Calculations on Sn2Mg3Ca (No. 12) with r²SCAN yield a ρλ along the worst axis of 229 ×10⁻¹⁶ Ω m².

Calculations on AlMg3Ba2Ge4 (No. 115) with r²SCAN yield a ρλ along the worst axis of 337 ×10⁻¹⁶ Ω m².

With r²SCAN, we obtain for Fe3Co2Ir4 (C2/m) a ρλ along the worst axis of 23.8 ×10⁻¹⁶ Ω m².

Calculations on Rh4SiB (No. 15) with r²SCAN yield a ρλ along the worst axis of 14.3 ×10⁻¹⁶ Ω m².

With r²SCAN, we obtain for In9Cu11 (No. 10) a ρλ along the worst axis of 18.6 ×10⁻¹⁶ Ω m².

Calculations on Ir2La3Ca2 (No. 12) with r²SCAN yield a ρλ along the worst axis of 37.3 ×10⁻¹⁶ Ω m².

With r²SCAN, we obtain for CoSc3As2 (No. 62) a ρλ along the worst axis of 82.7 ×10⁻¹⁶ Ω m².

Calculations on RhNiCo (No. 11) with r²SCAN yield a ρλ along the worst axis of 11.7 ×10⁻¹⁶ Ω m² and a degree of transport spin polarisation of 26 %.

With r²SCAN, we obtain for Sr2MgZn3Ga4 (P-4m2) a ρλ along the worst axis of 15.9 ×10⁻¹⁶ Ω m².

Calculations on Pt2La3Si2N3 (No. 139) with r²SCAN yield a ρλ along the worst axis of 28.1 ×10⁻¹⁶ Ω m².

Calculations on Ca6MgAu2 (Immm) with r²SCAN yield a ρλ along the worst axis of 31.2 ×10⁻¹⁶ Ω m².

With r²SCAN, we obtain for Al2AuPdBa (No. 129) a ρλ along the worst axis of 34.9 ×10⁻¹⁶ Ω m².

With r²SCAN, we obtain for PtCo2 (No. 141) a ρλ along the worst axis of 13.2 ×10⁻¹⁶ Ω m² and a degree of transport spin polarisation of 39 %.

With r²SCAN, we obtain for HoCo2Ge2 (I4/mmm) a ρλ along the worst axis of 19.3 ×10⁻¹⁶ Ω m².

With r²SCAN, we obtain for Pt3Mg2Sb (No. 166) a ρλ along the worst axis of 25.9 ×10⁻¹⁶ Ω m².

Calculations on Zn3Pt4Mg2 (No. 12) with r²SCAN yield a ρλ along the worst axis of 18.4 ×10⁻¹⁶ Ω m².

Calculations on MnNbAs (No. 62) with r²SCAN yield a ρλ along the worst axis of 28.8 ×10⁻¹⁶ Ω m².

Calculations on InMnCu2S4 (No. 121) with r²SCAN yield a ρλ along the worst axis of 32.3 ×10⁻¹⁶ Ω m² and a degree of transport spin polarisation of 100 %.

With r²SCAN, we obtain for In2NiLa (No. 63) a ρλ along the worst axis of 22.6 ×10⁻¹⁶ Ω m².

With r²SCAN, we obtain for Sn2CuPdBa (No. 119) a ρλ along the worst axis of 16.7 ×10⁻¹⁶ Ω m².

Calculations on PdV3 (No. 65) with r²SCAN yield a ρλ along the worst axis of 17.9 ×10⁻¹⁶ Ω m².

With r²SCAN, we obtain for Au5Cs7H2 (No. 71) a ρλ along the worst axis of 142 ×10⁻¹⁶ Ω m².

Calculations on Sc5Rh4In (P4/mmm) with r²SCAN yield a ρλ along the worst axis of 20.2 ×10⁻¹⁶ Ω m².

Calculations on Cu7PtPd4 (No. 164) with r²SCAN yield a ρλ along the worst axis of 17.5 ×10⁻¹⁶ Ω m².